{"compound": "Al2In2NPAs2", "space_group": "Amm2", "method": "PBEsol", "mixing enthalpy with respect to Amm2 Al4NPAs2 and Amm2 In4NPAs2 [meV atom⁻¹]": -16.53}